With PBE0, we obtain for a neutral O vacancy (next to 1 Sn and 2 Zn) in Sn2ZnO3 (Pmn21) (24-atom cell) a calculated widest gap near the Fermi level of 1.784 eV and a calculated gap between filled and empty levels of 1.784 eV.